Calculated properties

According to rev-vdW-DF2, an ordered monolayer of the thiol C4H10S (R-SH → RS* + ½ H2, R = butyl) on pristine (100) facet of Cu (surface density 3.94 molecules per nm², 1 in each cell) (remark: not checked against measurements) has a work function of the uncoated surface of 4.81 eV.
According to rev-vdW-DF2, the band of the Hf-O stretch of O bonded to Hf and three Mg (mixed with the skeletal bend at Mg bonded to six O; bend of OH bonded to three Mg; one mode per cell) at the reacting site after the step O-H* + HfCl4 → O-HfCl3* + HCl on hydroxylated MgO(111), with 13.1 bridging OH per nm² (in-plane cell area of 0.9 nm²) (remark: such values missed their lab check in r2SCAN+rVV10; the product may have lower forms) has a harmonic wavenumber of 697 cm-1.
At the HSE level, Hg on Si's site in beta-Si3N4 (P63/m) (net spin 2 μB at charge 0 and 1 μB at charge -1) (remark: from an extrapolated curve; such barriers missed their lab check, and real ones can be far lower) shows a classical capture barrier from the configuration-coordinate curves (hole capture at charge -1) of 0.09 eV.
According to r²SCAN+rVV10, polar orthorhombic (Pca21) Hf₀.₅Zr₀.₅O₂ with La on 6.25% of the cation sites and compensating vacancies on 1.56% of the O sites ((001) film, +1% biaxial strain, Hf₁₅Zr₁₅La₂O₆₃ SQS cell, single domain, axis 1 = long axis, axis 3 ∥ P (fluorite reference)) (remark: not checked against measurements) has an elastic constant C11 of 307 GPa, an elastic constant C22 of 355 GPa, an elastic constant C33 of 348 GPa, an elastic constant C23 of 114 GPa, an elastic constant C13 of 93 GPa and an elastic constant C12 of 110 GPa.
According to r²SCAN+rVV10, a vacuum-separated ZrO₂ (011) slab containing 8 cation planes and constructed from the non-centrosymmetric orthorhombic structure (space group Pca2_1) (spontaneous polarization along c, positive termination gains 1 F⁻ and negative termination gains 1 H⁺, both per 38 Å²) (remark: not checked against measurements) has a polar displacement in the film's middle as a share of the bulk's (along the bulk's direction) of 106 %, a polar displacement of the cations relative to the anions in the film's middle (in-plane magnitude) of 0.217 Å and a polar displacement of the cations relative to the anions in the film's middle (toward the positive face) of 0.218 Å.
At the ωB97M-V//ωB97X-D3(BJ) level, gaseous Co(CO)⁻ (triplet, anion of: carbonylcobalt) (remark: the singlet is spin-contaminated, so the true gap is probably about twice this; spin-contaminated) shows an electronic energy of the singlet relative to the triplet of 0.29 eV.
According to r²SCAN + spin-orbit coupling, IrGe (No. 62) (r²SCAN meta-GGA geometry, axes labelled c, a, b from longest to shortest) has a ballistic conductance per area (across the (111) plane) of 0.704 ×10¹⁵ S/m².
At the B2GP-PLYP-D3(BJ)//ωB97X-D3(BJ) level, the gas-phase dissociative electron attachment e⁻ + CClBrI → CClBr + I⁻ (remark: not checked against measurements) shows a thermochemical threshold energy at 0 K of -1.15 eV.